DFT results

Formula, Space group, Case, Method, "m*_DOS,e (HSE06) [mₑ]"
Cl3 Li1 S1 Ti1, "P-31m, trigonal", carriers: electrons, "HSE06 with spin-orbit coupling where it matters, at 300 K", 3.02